Q: What does PBEsol ΔSCF on r2SCAN+rVV10 geometries give for a surface O atom (bonded to H and Zn, and to Al of the adsorbate; donating an H bond to O; 1.3 Å below the adsorbate-free surface's top heavy atom) beside reacted AlMe3 (split into C2H6Al (on O) and CH3 (on Ga)) on amorphous InGaZnO4 with 6.9 OH per nm² (coverage 0.86 per nm²) (remark: its lab check passed, but had no case like this; one small patch, and a learned potential made the glass; the surface is metastable, as it has a lower form; other products may be lower)?
A: The core-level O 1s binding energy (from the vacuum level of the adsorbate-free surface, calibrated to one measured line) is 535.75 eV and the core-level O 1s binding-energy shift (relative to the substrate's own line) is 1.10 eV.